Simulation summary

compound	space group	theory	wavenumber of the highest-lying longitudinal polar phonon [cm⁻¹]	lab value
AgCuS	Cmcm	DFT-r2SCAN	311	-
BaZr4(AsO4)6	R-3	DFT-r2SCAN	1027	-
orthorhombic Mo2CaO4	Pmmn, orthorhombic	r2SCAN+U and HSE06	625	-
raspite (PWO)	P21/c, monoclinic	DFT-r2SCAN	902	-
olivine-type GaYCaO4	-	DFT-r2SCAN	740	-
rhombohedral cadmium sulphide (CdS)	R3m, rhombohedral	r2SCAN and r2SCAN+rVV10	300	CdS (phase not stated): zone-centre LO phonon 37.9 meV, or 306 cm⁻¹ (mode labelled Gamma15)
monoclinic cobalt pyrophosphate (Co2P2O7)	P21/c, monoclinic	r2SCAN+U and HSE06	1232	-
tetragonal CaRbAs	P4/nmm, tetragonal	r2SCAN and r2SCAN+rVV10	234	-